DFT results

Within r2SCAN shifted to the HSE06 gap, USm<sub>2</sub>N<sub>4</sub> [#55] (remark: 4f levels left out) is found to have a calculated onset above band gap of 0.46 eV, an onset of direct absorption at 10 per μm of 3.12 eV, a direct absorption at 589 nm of 0.00 per μm and an efficiency of an ideal solar cell 0.5 μm thick by direct absorption of 5.5 %.